Simulation summary

[r²SCAN] Ag2Nb3TeSe6 (Amm2): CIELAB lightness = 68, CIELAB a* (+ red, − green) = 0.00, CIE b* = -1, chroma in the CIE L*a*b* colour space = 1
[HSE] β-sodium titanium pyrophosphate: largest magnitude of the magnetisation integrated over one Ti-centred atomic sphere = 0.70 μ_B